Computed values

TlTaF6 in R-3 was studied in DD-r²SCANH with spin-orbit coupling, where its excess of the least direct gap over the band gap by DD-r2SCANH equals 0.00 eV.
Within DFT (r2SCAN), tetragonal yttrium technetium silicide (YTcSi) in P4/nmm is found to have a formation energy of -0.62 eV/atom.
Within DFT (r2SCAN), hexagonal potassium gold telluride (KAuTe) in P6$_{3}$/mmc is found to have a formation energy of -0.77 eV/atom.
Within hybrid DFT (HSE06), orthorhombic gold chloride (AuCl) in Cmme is found to have a computed least direct gap of 3.02 eV.
Within DFT (r2SCAN), rhombohedral Y-Th compound YTh$_{3}$ in R$\bar{3}$m is found to have a highest vibration at Γ, without the longitudinal shift of 116 cm⁻¹, a lowest optical vibration of 34 cm⁻¹ and a frequency of Y in step with its own copies of 72 cm⁻¹.
Within r²SCAN+rVV10, Cs4PtAu3 in P-6m2 is found to have a least plasma energy over polarisations of 1.15 eV, a share of sunlight that a flat surface absorbs of 65 %, a plasmonic quality −ε1/ε2 at 1064 nm of 1.36, a reflectance at 1064 nm of 44 %, a transmittance of daylight through a film 10 nm thick of 82 % and a contrast of the reflectance between polarisations at 1064 nm of 73 points.
Within DFT (r2SCAN), orthorhombic Al1 H1 O2 Sr1 in Ima2 (remark: without LO-TO splitting) is found to have a highest zone-center phonon of 1097 cm-1.
Within r²SCAN+rVV10, rhombohedral K2 O7 Si2 Sn1 in R$\bar{3}$ is found to have a lowest optical vibration at Γ of 104 cm⁻¹ and a highest vibration at Γ, with the longitudinal shift of 1110 cm⁻¹.
tetragonal thallium bismuth telluride (TlBiTe$_{2}$) in I4$_{1}$/amd was studied in r²SCAN+rVV10, where its formation energy equals -0.27 eV/atom.
orthorhombic Mo1 O6 Sb1 Y1 in Pca2$_{1}$ was studied in DFT (PBEsol), where its largest longitudinal piezoelectric stress coefficient equals 1.17 C/m², its largest longitudinal piezoelectric strain coefficient equals 14.3 pC/N, its largest longitudinal piezoelectric voltage coefficient equals 56.2 mV m/N, its largest piezoelectric shear coefficient equals 25.3 pC/N, its hydrostatic piezoelectric coefficient equals 8.4 pC/N and its largest coupling of a longitudinal thickness vibration equals 4.8 %.
triclinic B1 F5 In2 in P$\bar{1}$ was studied in DFT (r2SCAN), where its computed band gap equals 2.13 eV.
hexagonal Cu-Al compound Cu$_{5}$Al in P$\bar{6}$2m was studied in DFT (r2SCAN), where its formation energy equals -0.14 eV/atom.